Calculated properties

With PBEsol, we obtain for H_{O} (site 2 of 3) in Ag6 Cl1 F3 Mo2 O7 (P3m1) (1 in 14) a net μ_spin per cell of 1 Bohr magnetons and a max. atomic spin moment m_s of 0.435 Bohr magnetons.
With PBEsol, we obtain for Y_{Mg} in chalcopyrite magnesium silicon diphosphide (1 in 10) (remark: doubtful) a net μ_spin per cell of 0.304 Bohr magnetons and a max. atomic spin moment m_s of 0.046 Bohr magnetons.
With PBEsol, we obtain for Sc substituting for W (5-fold site) in La2W2O9 (P-1) (1 in 4) a net μ_spin per cell of 3 Bohr magnetons and a max. atomic spin moment m_s of 0.541 Bohr magnetons.
Calculations on neutral V_{Ge} (site 2 of 2) in Ge3 O8 Ti1 (P2/m) (48-atom cell) with PBEsol (remark: doubtful: the moment doesn't fit the electron count, so bands are partly filled on this k-mesh) yield a net μ_spin per cell of 3.471 Bohr magnetons and a max. atomic spin moment m_s of 0.397 Bohr magnetons.
With r2SCAN+D3(BJ), we obtain for a neutral F vacancy in RbBiF6 (R-3) (24-atom cell) a net μ_spin per cell of 1 Bohr magnetons and a max. atomic spin moment m_s of 0.168 Bohr magnetons.
Calculations on neutral V_{Se} (site 1 of 2) in Cu2 Fe1 Se4 Si1 (Fmm2) (32-atom cell) with PBEsol yield a net μ_spin per cell of 0.000 Bohr magnetons and a max. atomic spin moment m_s of 3.103 Bohr magnetons.
With r²SCAN, we obtain for neutral V_{Cl} in Cl6 Cs1 Li1 Te1 (P312) (27-atom cell) a net μ_spin per cell of 1 Bohr magnetons and a max. atomic spin moment m_s of 0.380 Bohr magnetons.
Calculations on In_{Pb} in Hf2 O6 Pb1 Sr1 (Amm2) (1 in 4) with Hartree-Fock yield a net μ_spin per cell of 1 Bohr magnetons and a max. atomic spin moment m_s of 0.241 Bohr magnetons.
With mBEEF, we obtain for a vanadium atom occupying a Si lattice site in tetragonal silicon(IV) sulfide (1 in 8) a net μ_spin per cell of 1 Bohr magnetons and a max. atomic spin moment m_s of 1.225 Bohr magnetons.
Calculations on neutral V_{Mo} in La1 Mo2 O8 Rb1 (P4/nnc) (24-atom cell) with AM05 yield a net μ_spin per cell of 2 Bohr magnetons and a max. atomic spin moment m_s of 0.300 Bohr magnetons.
Calculations on H_{O} (site 1 of 2) in hexagonal barium titanium oxide (1 in 18) with HSE06 (remark: doubtful) yield a net μ_spin per cell of 0.500 Bohr magnetons and a max. atomic spin moment m_s of 0.140 Bohr magnetons.
With PBEsol, we obtain for Sb_{Bi} in Bi1 F6 Mo1 (R-3) (1 in 4) a net μ_spin per cell of 12 Bohr magnetons and a max. atomic spin moment m_s of 1.904 Bohr magnetons.
Calculations on neutral In_{Se} (site 5 of 6) in Ga3 In5 Se6 Te2 (P3m1) (48-atom cell) with LDA (remark: doubtful: the moment doesn't fit the electron count, so bands are partly filled on this k-mesh) yield a net μ_spin per cell of 0.750 Bohr magnetons and a max. atomic spin moment m_s of 0.199 Bohr magnetons.
Calculations on neutral S_{Ag} in Ag1 Ga2 Na1 S4 (I-4) (32-atom cell) with WC yield a net μ_spin per cell of 1 Bohr magnetons and a max. atomic spin moment m_s of 0.529 Bohr magnetons.
Calculations on P_{Ge} in spinel magnesium orthogermanate (1 in 8) with BEEF-vdW (remark: doubtful) yield a net μ_spin per cell of 0.374 Bohr magnetons and a max. atomic spin moment m_s of 0.017 Bohr magnetons.
With r²SCAN, we obtain for Br_{O} (3-fold site) in Ba1 Ni1 O8 Se2 (R-3) (1 in 32) a net μ_spin per cell of 9 Bohr magnetons and a max. atomic spin moment m_s of 1.715 Bohr magnetons.